{"formula": "Ca2SnGeN4", "sg": "Pmn21", "xc": "r²SCAN", "Sn 5s electron count per atom (filled states)": 1.0, "centre of gravity of the occupied Sn 5s states with respect to the top of the valence band [eV]": -7.89, "Sn 5p electron count per atom (filled states)": 1.3, "centre of gravity of the occupied Sn 5p states with respect to the top of the valence band [eV]": -3.02, "Ge 4s electron count per atom (filled states)": 1.0, "centre of gravity of the occupied Ge 4s states with respect to the top of the valence band [eV]": -9.98}
{"formula": "Tm5Ir3", "sg": "P63/mcm", "xc": "r²SCAN", "Tm 5d electron count per atom (filled states)": 2.0, "occupied Tm 5d band center relative to the Fermi level [eV]": -2.68, "Ir 5d electron count per atom (filled states)": 8.1, "occupied Ir 5d band center relative to the Fermi level [eV]": -2.78}
{"formula": "Ba2BiAs", "sg": "Cmcm", "xc": "r²SCAN+rVV10", "Ba 5p electron count per atom (filled states)": 6.0, "occupied Ba 5p band center relative to the Fermi level [eV]": -14.08, "Bi 6s electron count per atom (filled states)": 1.8, "occupied Bi 6s band center relative to the Fermi level [eV]": -10.43, "Bi 6p electron count per atom (filled states)": 4.3, "occupied Bi 6p band center relative to the Fermi level [eV]": -1.92}
{"formula": "Y2Ir5Ga4", "sg": "Fmmm", "xc": "r²SCAN", "Ga 4p electron count per atom (filled states)": 2.2, "occupied Ga 4p band center relative to the Fermi level [eV]": -3.64}
{"formula": "Ba3TaAs3O", "sg": "Pnma", "xc": "r²SCAN+rVV10", "As 4p electron count per atom (filled states)": 4.4, "centre of gravity of the occupied As 4p states with respect to the top of the valence band [eV]": -1.29, "O 2p electron count per atom (filled states)": 4.9, "centre of gravity of the occupied O 2p states with respect to the top of the valence band [eV]": -4.68}
{"formula": "C49 hafnium digermanide", "xc": "r²SCAN", "Hf 5d electron count per atom (filled states)": 3.2, "occupied Hf 5d band center relative to the Fermi level [eV]": -3.30, "Ge 4s electron count per atom (filled states)": 1.3, "occupied Ge 4s band center relative to the Fermi level [eV]": -9.30, "Ge 4p electron count per atom (filled states)": 2.7, "occupied Ge 4p band center relative to the Fermi level [eV]": -4.13}
{"formula": "ZrNi2Ge2", "sg": "P4/nmm", "xc": "r²SCAN", "Ge 4p electron count per atom (filled states)": 3.1, "occupied Ge 4p band center relative to the Fermi level [eV]": -4.13}
{"formula": "Ba5SnCl5", "sg": "C2/m", "xc": "r²SCAN+rVV10", "Ba 5p electron count per atom (filled states)": 5.9, "occupied Ba 5p band center relative to the Fermi level [eV]": -15.05, "Sn 5s electron count per atom (filled states)": 1.7, "occupied Sn 5s band center relative to the Fermi level [eV]": -6.76, "Sn 5p electron count per atom (filled states)": 4.5, "occupied Sn 5p band center relative to the Fermi level [eV]": -1.37}
{"formula": "Cs2CeSc2S6", "sg": "C2/m", "xc": "r²SCAN+rVV10", "Cs 5p electron count per atom (filled states)": 6.0, "centre of gravity of the occupied Cs 5p states with respect to the top of the valence band [eV]": -7.78, "Ce 5d electron count per atom (filled states)": 2.2, "Ce 4f electron count per atom (filled states)": 1.0, "centre of gravity of the occupied Ce 4f states with respect to the top of the valence band [eV]": -0.58, "Sc 3d electron count per atom (filled states)": 1.6}
{"formula": "C11H11Fe2NO7S2", "sg": "P-1", "xc": "r²SCAN+rVV10", "N 2p electron count per atom (filled states)": 3.5, "centre of gravity of the occupied N 2p states with respect to the top of the valence band [eV]": -4.27, "H 1s electron count per atom (filled states)": 0.7, "centre of gravity of the occupied H 1s states with respect to the top of the valence band [eV]": -5.47, "Fe 3d electron count per atom (filled states)": 6.9, "centre of gravity of the occupied Fe 3d states with respect to the top of the valence band [eV]": -1.96}
{"formula": "SrCuZnGa", "sg": "R3m", "xc": "r²SCAN", "Ga 4p electron count per atom (filled states)": 3.3, "occupied Ga 4p band center relative to the Fermi level [eV]": -2.45}
{"formula": "Bi3Ga5O12", "sg": "Ia-3d", "xc": "r²SCAN", "Bi 6s electron count per atom (filled states)": 1.8, "centre of gravity of the occupied Bi 6s states with respect to the top of the valence band [eV]": -8.12, "Bi 6p electron count per atom (filled states)": 1.2, "centre of gravity of the occupied Bi 6p states with respect to the top of the valence band [eV]": -3.89, "Ga 4s electron count per atom (filled states)": 0.5, "centre of gravity of the occupied Ga 4s states with respect to the top of the valence band [eV]": -6.14}